Q: What does PBEsol ΔSCF on r2SCAN+rVV10 geometries give for a surface Ru atom (bonded to 6 Al and 4 Ru, and to N of the adsorbate; 0.2 Å above the adsorbate-free surface's top heavy atom) beside reacted SiMe3(NHSiMe3) (split into C5H16NSi2 (on Ru) and CH3 (on Ru)) on clean (110) surface of RuAl (θ = 1.00 nm⁻²) (remark: its lab check passed, but had no case like this; other products may be lower)?
A: The core-level Ru 3d5/2 binding-energy shift (relative to the substrate's own line) is 0.22 eV.